EAM (force field) predicts that Ta2WMo2 (space group Fmm2, No. 42) has a shear modulus (Hill average) of 102.8 GPa, a Young's modulus (Hill average) of 270.6 GPa, a Poisson's ratio (Hill average) of 0.317, a longitudinal speed of sound in a polycrystal of 5.077 km/s, a transverse speed of sound in a polycrystal of 2.630 km/s and an elastic Debye temperature of 344.4 K.